{"formula": "Cu (copper)", "sg": "Fm-3m", "case": "substitutional-interstitial Mg-B pair (Mg on the Cu site), 108-site supercell", "xc": "DFT (r2SCAN)", "Mg–B interatomic distance (most energetically favourable geometry identified) [Å]": 2.90}